First-principles data

At the r²SCAN level, an O atom (bonded to 3 In and 1 Zn; 2.76 Å from the defect) at an O vacancy (charge +2; the missing O was bonded to 1 In and 2 Zn; nearest metals In at 2.2 Å, Zn at 2.4 Å, Zn at 2.5 Å, Ga at 2.7 Å and Ga at 2.8 Å) in am-InGaZnO4 (remark: not checked against measurements; a learned potential made the glass; without the cell's charged background, about 0.2 eV higher per unit of positive charge; with the core hole its sign may differ) shows an initial-state ΔBE(O 1s) vs. the O mean in the defect-free film of 0.12 eV and an O 1s binding energy shift in the initial-state approximation, relative to the same atom without the defect of 0.44 eV.